| formula | method | remark | result |
|---|---|---|---|
| single Cu adatom at an Co-substituted close-packed step of Cu(100), with every second edge atom replaced by Co | transition-state theory on r2SCAN+rVV10 with PBEsol's prefactor | this method missed its lab check on barriers; the added element's arrangement is assumed; the prefactor is assumed, and may be tenfold off | step-down rate per path via exchange with a step-edge atom at 25 °C 45000 s⁻¹; step-down rate per path via exchange with a step-edge atom at 100 °C 1.8e+06 s⁻¹; step-down rate per path via exchange with a step-edge atom at 250 °C 1.1e+08 s⁻¹; step-down rate per path via exchange with a step-edge atom at 400 °C 1.2e+09 s⁻¹ |
| W/Rh(111) (single adatom, B step, triangular microfacet) | transition-state theory on RPBE with PBEsol's prefactor | the same calculation in r2SCAN+rVV10 missed its lab check on barriers; the adatom is metastable, as it's lower once it enters or rearranges the surface; the prefactor is assumed, and may be tenfold off | step-down rate per path via exchange with a step-edge atom at 25 °C 1.2e+11 s⁻¹ |